Ag(001) on YF3(001) (β-YF3 structure)
functional: r²SCAN+rVV10
remark: this method failed a lab check: a work of adhesion's change between two substrates
work of separation: 0.560 J m-2
min(W_sep, 2γ_metal): 0.562 J m-2
contact angle: 124 deg

V3B4(001) covered by vanadium(100)
functional: r²SCAN+rVV10
work of separation: 7.15 J m-2
shortest nearest-neighbour distance across the interface: 2.30 angstrom
junction contact potential: -0.248 eV

Bi2Te2S(0001) covered by LiTl(111), fit 2
functional: r²SCAN+rVV10
remark: this method failed a lab check: work of separation
work of separation: 0.548 J m-2

P63mc CdSe(10-10) on I41/a BaMoO4(101)
functional: r²SCAN+rVV10
work of separation: 0.474 J m-2
shortest nearest-neighbour distance across the interface: 2.27 angstrom
interface dipole: 1.79 eV